With r²SCAN, we obtain for a Ga atom (neighbours O at 1.82, 1.86 and 1.94 Å; H at 1.62 Å; nearest metal Ga at 2.94 Å; 1.62 Å from the defect) at interstitial H (charge -1; as H on metal; nearest metals Ga at 1.6 Å, Zn at 1.8 Å, Ga at 3.0 Å, Zn at 3.2 Å and Ga at 3.3 Å) in amorphous InGaZnO4 of low density (5.24 g/cm³) (remark: such values missed their lab check; a learned potential made the glass; usually not the lowest form at this charge) a quadrupole coupling C_Q of ⁷¹Ga of 32.3 MHz and a field-gradient asymmetry η of 0.18.